Computed values

Q: What does rev-vdW-DF2 give for the band of the bend of GeH bonded to Cl and two Si (the higher in wavenumber of 2 such; one mode per cell) at the reacting site before the step Cl* + H* → HCl(g) (with one atom from each of two neighbouring top atoms that aren't dimerised (GeH-Cl and GeH-H); each site atom also has an outer H) on Si(001)-(2×1) slab with the remaining surface sites passivated by hydrogen (2.4 nm² surface cell) (remark: not checked against measurements)?
A: The IR intensity per cell with the field normal to the surface is 7.9 km/mol.

Task: estimate the r2SCAN+rVV10 result for H₂O on unpassivated, bare Ni(100) (coverage 1.04 × 10¹⁴ cm⁻², molecular state) (remark: this method missed its lab check).
Answer: electronic adsorption energy ΔE_ads, exothermic negative -0.78 eV

Task: estimate the r2SCAN + a Boltzmann size-effect model result for CaAg₂Ge₂ (space group I4/mmm, No. 139) (monocrystalline with (101) top facet, current flow in the plane of that facet and normal to [010], zero surface specularity) (remark: not checked against measurements; its bulk resistivity comes from a calculation that missed its lab check).
Answer: film resistivity ρ at t = 5 nm, T = 295 K 20.2 micro-ohm cm, film resistivity ρ at t = 10 nm, T = 295 K 14.9 micro-ohm cm and film resistivity ρ at t = 20 nm, T = 295 K 12.0 micro-ohm cm

Task: estimate the RPBE//rev-vdW-DF2 result for Ir(EtCp)(chd) adsorbed on Ir(211) (chd: 1,3-cyclohexadiene) (remark: the same calculation in rev-vdW-DF2 missed its lab check on binding energies).
Answer: harmonic Gibbs free energy of adsorption at 10 Pa and 200 °C -0.46 eV, harmonic Gibbs free energy of adsorption at 10 Pa and 300 °C -0.14 eV and harmonic Gibbs free energy of adsorption at 10 Pa and 400 °C 0.17 eV

Q: What does r2SCAN-D4//rev-vdW-DF2 give for solid Cu(C5H7O2)2 (molecular solid crystallizing in P21/c, primitive cell containing 2 formula units) (remark: the same calculation in rev-vdW-DF2 missed its lab check on differences between like compounds)?
A: The static sublimation energy without vibrational contributions is 129.5 kJ mol⁻¹, the molar sublimation enthalpy Δ_subH_m(298 K) is 125.1 kJ mol⁻¹ and the D4 contribution to ΔE_sub (static) is 66.1 kJ mol⁻¹.

Task: estimate the RPBE + dilute-defect thermodynamics result for TaSi₂ (space group P6₂22, No. 180) (0.2 at% Si above stoichiometry) (remark: the same calculation in r2SCAN missed its lab check on diffusion in compounds; a lower path may exist).
Answer: effective activation energy for Ta-vacancy-mediated diffusion in the basal plane at 300 °C (formation + migration) 4.98 eV, total effective activation energy Q for diffusion perpendicular to the c axis by the Si antisite/vacancy defect pair at 300 °C, sum of formation and migration terms 4.67 eV, total effective activation energy for diffusion perpendicular to the c axis by vacancy pairs (divacancies) at 300 °C, formation plus migration 5.39 eV and effective activation energy for Ta interstitial-mediated diffusion in the basal plane at 300 °C (formation + migration) 9.08 eV

Q: What does PBEsol give for W solute substituting for Al at the edge dislocation with Burgers vector 1/2⟨110⟩ in Al (space group Fm3̄m, No. 225) (slip vector 1/2⟨110⟩ on (111), line sense along ⟨112⟩, one defect per 9.8 Å of dislocation length) (remark: the same calculation in r2SCAN missed its lab check; only the best place tried, as it's hardly bound or is repelled)?
A: The defect–dislocation binding energy, positive for attraction is -0.04 eV.

Q: What does rev-vdW-DF2 give for CH₂CHCH₂ adlayer on the Co/Si-terminated CoSi₂(110) surface (supercell area of 1.21 nm²) (remark: not checked against measurements; lies above a mixture of thinner and denser layers in rev-vdW-DF2)?
A: The ΔE_f per adsorbate at 4.1 nm^-2 vs. CH₄(g) and H₂(g), mean is 2.47 eV and the ΔE_f per adsorbate at 5.8 nm^-2 vs. CH₄(g) and H₂(g), mean is 2.93 eV.

Task: estimate the PBEsol result for 1/2⟨110⟩ edge dislocation with an B interstitial in Rh (space group Fm3̄m, No. 225) (slip vector 1/2⟨110⟩ on (111), line sense along ⟨112⟩, one defect per 9.3 Å of dislocation length).
Answer: nearest-neighbor distance of B at the dislocation core 2.02 Å, Löwdin Q(B), core site -0.69 e, separation between the most favourable binding site and the centre of the dislocation core 5.0 Å and excess Voronoi volume of its most stable site in the clean dislocation core 5.6 %

Task: estimate the r2SCAN with half a core hole result for an O atom (neighbours Zn at 2.00 Å (which has 4 O), In at 2.10 Å (5 O), In at 2.11 Å (6 O), Zn at 2.13 Å (4 O); 2.59 Å from the defect) at an O vacancy (charge 0; the missing O was bonded to 2 In and 2 Zn; nearest metals In at 1.4 Å, Zn at 2.2 Å, Zn at 2.6 Å, Zn at 2.6 Å and In at 2.7 Å) in amorphous mixed oxide of indium, gallium and zinc in the atomic proportions 5:1:6 (broadened by 1 eV, energy scale aligned to the experimental peak of ZnO) (remark: not checked against measurements; a learned potential made the glass).
Answer: O K-edge absorption cross section at the 1st of 3 peaks 1.14 Mb, σ_peak (O K-edge, 2nd of 3 peaks) 0.84 Mb and peak absorption cross section σ_peak at the oxygen K edge (3rd peak out of 3) 0.56 Mb

Task: estimate the r2SCAN result for Ga2O3 (space group C2/m) (β-gallia-type structure, axes b < c < a, β = 104°, in biaxial tension in (001), equal strains in the plane, free along its normal) (remark: past the first instability in r2SCAN).
Answer: lowest phonon frequency at 6% biaxial strain (small-supercell wavevectors, translational modes excluded, negative if imaginary) 3.06 THz and lowest phonon frequency at 10% biaxial strain (small-supercell wavevectors, translational modes excluded, negative if imaginary) -1.10 THz

Q: What does HISS give for O interstitial in 4:2:3 (In:Ga:Zn) amorphous In-Ga-Zn oxide (site where the 0 charge state forms a peroxide anion, each O coordinated to two In, at 2.11 and 2.29 Å for one O and 2.17 and 2.21 Å for the other) (remark: a learned potential made the glass; not checked against measurements, and a related check on crystals missed; a single hole may be bound too weakly; one site in one model)?
A: The (0/1-) charge transition level below the CBM is 0.76 eV, the (1-/2-) charge transition level below the CBM is 1.20 eV, the (0/1-) charge transition level above the VBM is 2.39 eV and the (1-/2-) charge transition level above the VBM is 1.95 eV.